Computed values

formula, symmetry, functional, V/N [A^3/atom]
trigonal Nb3TeCl7, No. 164, r2SCAN+rVV10, 24